Simulation summary

| Crystal | Case | Method | Remark | Result |
|---|---|---|---|---|
| clean NiSi(010) slab (Miller indices referred to the Pnma cell with b shortest) | N atom (bonded to 3 F, and to Ni of the surface) of intact adsorbed NF3, areal coverage of 0.89 per square nanometer | PBEsol ΔSCF on r²SCAN+rVV10 geometries | its lab check passed, but had no case like this; the thin slab distorts; the surface is metastable, as it has a lower form; at best metastable, as a reacted form is lower | N 1s BE (vs. EF, one-point calibration to experiment) 405.17 eV |
| α-cristobalite SiO2(101) with a surface Si–CH3 density of 4.9 nm⁻² | N atom (in C4H12N2Sn, which has no bond to the surface; bonded to 2 C and Sn; one of 2 alike) of reacted Sn(NMe2)4 (split into C7H21N3Sn (with CH3 from the slab, with no bond to the surface) and C2H6N (on Si)), areal coverage of 0.61 per square nanometer | HSE06 ΔSCF on r²SCAN+rVV10 geometries | its lab check passed, but had no case like this; other products may be lower | N 1s BE (vs. E_vac of the adsorbate-free surface, one-point calibration to experiment) 402.02 eV |
| β-Si3N4(0001) (6.0 NH2/nm², 6.0 NH/nm²) | surface N atom (bonded to H and Si, and to Si of the adsorbate; donating an H bond to N; level with the adsorbate-free surface's top heavy atom) beside the adsorbed product of the step N-H* + SiH2(NHtBu)2 → N-SiH2(NHtBu)* + tBuNH2, areal coverage of 0.67 per square nanometer | r²SCAN ΔSCF on r²SCAN+rVV10 geometries | its lab check passed, but had no case like this; the product may have lower forms | N 1s BE (vs. E_vac of the adsorbate-free surface, one-point calibration to experiment) 401.38 eV; nitrogen 1s core-electron binding energy shift (ΔCEBE) from the same level in the substrate 0.96 eV; initial-state contribution to the N 1s core-level shift relative to the substrate peak 0.51 eV; final-state contribution to the N 1s core-level shift relative to the substrate peak 0.45 eV |
| clean Mo(110) | N atom (bonded to 2 C and Si, and to Mo of the surface) of intact adsorbed SiMe3(NMe2), areal coverage of 0.89 per square nanometer | RPBE ΔSCF on r²SCAN+rVV10 geometries | its lab check passed, but had no case like this; at best metastable, as a reacted form is lower | N 1s BE (vs. EF, one-point calibration to experiment) 399.66 eV |
| bare TiN(100) | N atom (bonded to 2 C and Si, and to Ti of the surface) of intact adsorbed SiMe3(NMe2), coverage 0.86 per nm² | PBEsol ΔSCF on r²SCAN+rVV10 geometries | its lab check passed, but had no case like this; the hole is probably overscreened in this small cell | N 1s BE (vs. EF, one-point calibration to experiment) 400.54 eV; nitrogen 1s core-electron binding energy shift (ΔCEBE) from the same level in the substrate 3.11 eV |
| bare monoclinic HfO2(-111) | N atom (in C3H10NSi; bonded to H and Si, and to Hf of the surface) of reacted SiMe3(NHSiMe3) (split into C3H9Si (on O) and C3H10NSi (on Hf)), coverage 0.76 per nm² | HSE06 ΔSCF on r²SCAN+rVV10 geometries | its lab check passed, but had no case like this; other products may be lower | N 1s BE (vs. E_vac of the adsorbate-free surface, one-point calibration to experiment) 401.70 eV |
| (10-10)-oriented AlN whose outermost Al atoms each carry one NH2 and whose outermost N atoms each carry one H | surface N atom (bonded to 2 H and Al, and to Hf of the adsorbate; donating 2 H bonds to N; level with the adsorbate-free surface's top heavy atom) beside the adsorbed product of the step N-H* + N-Hf(NH2)3* → (N)2Hf(NH2)2* + NH3 (earlier: HfCl4 binds at N-H and loses Cl as HCl, then NH3 replaces the grafted group's Cl with NH2, releasing HCl (three times)), areal coverage of 1.08 per square nanometer | PBEsol ΔSCF on r²SCAN+rVV10 geometries | its lab check passed, but had no case like this; the product may have lower forms | N 1s BE (vs. E_vac of the adsorbate-free surface, one-point calibration to experiment) 402.28 eV; nitrogen 1s core-electron binding energy shift (ΔCEBE) from the same level in the substrate 1.34 eV |
| clean Ru(0001) | N atom (in C6H6N; bonded to H and C, and to Ru of the surface) of the adsorbed product of the step aniline → NHPh* + H* (aniline dissociates at a bond to H), areal coverage of 0.99 per square nanometer | r²SCAN ΔSCF on r²SCAN+rVV10 geometries | its lab check passed, but had no case like this; the product may have lower forms | N 1s BE (vs. EF, one-point calibration to experiment) 397.45 eV |
| SiO2/4H-SiC stack with (0001) and (000-1) interfaces | added N atom (bonded to 3 Si at 1.78 to 1.79 Å; 4.0 Å into the 4H-SiC from the interface at the Si face (0001) of 4H-SiC) at a C vacancy with 3 N in place of 3 Si beside it (charge +2; spin moment 1 μB; 3.7 Å into the 4H-SiC from the interface at the Si face (0001) of 4H-SiC) in a stack | PBEsol ΔSCF on HSE06 geometries | atoms' shifts narrowly missed their lab check; one small model of the interface; the mean of any spin-split line; includes a wider rearrangement of the stack; atoms move off their sites | nitrogen 1s photoelectron binding energy Eb below the 4H-SiC valence-band top, calibrated to one experimental reference line 397.13 eV |
| amorphous Si2N2O with 1.7 NH2, 3.4 OH and 3.4 NH per nm² | surface N atom (bonded to 2 H and Si; level with the surface's top heavy atom; one of 2 alike) | HSE06 ΔSCF on r²SCAN+rVV10 geometries | its lab check passed, but had no case like this; one small patch, and a learned potential made the glass; the surface is metastable, as it has a lower form | N 1s core-electron binding energy (CEBE) relative to vacuum after calibration to a single measured line 403.89 eV; nitrogen 1s core-electron binding energy shift (ΔCEBE) from the same level in the substrate 1.63 eV |
| adsorbate-free (111) surface of CoSi2 with Si/Co/Si as its top three atomic layers | N atom (bonded to 3 H, and to Si of the surface) of intact adsorbed NH3, areal coverage of 0.91 per square nanometer | r²SCAN ΔSCF on r²SCAN+rVV10 geometries | its lab check passed, but had no case like this | N 1s BE (vs. EF, one-point calibration to experiment) 401.28 eV |
| amorphous InGaZnO4 bearing 6.9 OH groups per square nanometer | N atom (bonded to 2 C and Si, and to Ga of the surface) of intact adsorbed SiH(NMe2)3, areal coverage of 0.86 per square nanometer | HSE06 ΔSCF on r²SCAN+rVV10 geometries | its lab check passed, but had no case like this; one small patch, and a learned potential made the glass; the surface is metastable, as it has a lower form; at best metastable, as a reacted form is lower | N 1s BE (vs. E_vac of the adsorbate-free surface, one-point calibration to experiment) 404.21 eV |
| hydroxylated α-Al2O3(0001), with 15.3 bridging OH per nm² | N atom (in C12H30HfN3; bonded to 2 C and Hf; one of 3 alike) of the adsorbed product of the step O-H* + Hf(NEt2)4 → O-Hf(NEt2)3* + HNEt2, coverage 0.73 per nm² | HSE06 ΔSCF on r²SCAN+rVV10 geometries | its lab check passed, but had no case like this; the product may have lower forms | N 1s BE (vs. E_vac of the adsorbate-free surface, one-point calibration to experiment) 401.11 eV |
| TiN(001)/amorphous HfO2/TiN(001) with an excess of 5.2 O atoms nm⁻² | N atom (bonded to 5 Ti at 2.05 to 2.18 Å; 3.4 Å from the defect's centre; in the electrode's outer plane) at Mg on Hf's site (3.1 Å into the amorphous HfO2 from the electrode's outer plane) in a stack | r²SCAN ΔSCF | atoms' shifts narrowly missed their lab check; one small model of the interface; the stack has a lower, rebuilt form | N 1s BE (vs. EF, calibrated to one measured line) 396.31 eV; N 1s core-level shift (CLS) referenced to the mean binding energy within the electrode in the absence of the defect -0.98 eV |
| clean InP(110) | N atom (in C6H18HfN3; bonded to 2 C and Hf, and to In of the surface) of the adsorbed product of the step Hf(NMe2)4 → Hf(NMe2)3* + NMe2*, areal coverage of 0.68 per square nanometer | HSE06 ΔSCF on r²SCAN+rVV10 geometries | its lab check passed, but had no case like this; the product may have lower forms | N 1s BE (vs. E_vac of the adsorbate-free surface, one-point calibration to experiment) 403.64 eV |
| a-HfO2/a-InGaZn4O7 stack | added N atom (bonded to 2 O at 1.39 to 1.47 Å and 1 Ga at 1.96 Å; 0.5 Å into the amorphous HfO2 from the interface) at an O vacancy with added NH (charge +4; 0.4 Å into the amorphous InGaZn4O7 from the interface) in a stack | r²SCAN ΔSCF on HSE06 geometries | atoms' shifts narrowly missed their lab check; one small model of the interface; includes a wider rearrangement of the stack; atoms move off their sites; the passivant doesn't stay bonded at the defect | N 1s BE vs. amorphous InGaZn4O7 VBM (calibrated to one measured line) 399.41 eV |
| bare GaAs(110) | N atom (in C2H6N; bonded to 2 C, and to Ga of the surface) of the adsorbed product of the step SiMe3(NMe2) → SiMe3* + NMe2*, coverage 0.74 per nm² | r²SCAN ΔSCF on r²SCAN+rVV10 geometries | its lab check passed, but had no case like this; the product may have lower forms | N 1s BE (vs. E_vac of the adsorbate-free surface, one-point calibration to experiment) 402.08 eV |
| clean Co(0001) | N atom (in C6H6N; bonded to H and C, and to 2 Co of the surface) of the adsorbed product of the step aniline → NHPh* + H* (aniline dissociates at a bond to H), areal coverage of 1.19 per square nanometer | r²SCAN ΔSCF on r²SCAN+rVV10 geometries | its lab check passed, but had no case like this; the product may have lower forms | N 1s BE (vs. EF, one-point calibration to experiment) 398.22 eV |
| clean W(110) | N atom (bonded to H and 2 C, and to W of the surface) of intact adsorbed pyrrole, areal coverage of 0.88 per square nanometer | RPBE ΔSCF on r²SCAN+rVV10 geometries | its lab check passed, but had no case like this | N 1s BE (vs. EF, one-point calibration to experiment) 399.89 eV |
| unpassivated silicon (100) in the p(2×2) tilted-dimer structure | N atom (bonded to O and N, and to Si of the surface) of intact adsorbed N2O, areal coverage of 0.85 per square nanometer | HSE06 ΔSCF on r²SCAN+rVV10 geometries | at best metastable, as a reacted form is lower; less sure, as electrons probably drifted into a level that the hole pulls down | N 1s BE (vs. E_vac of the adsorbate-free surface, one-point calibration to experiment) 407.02 eV |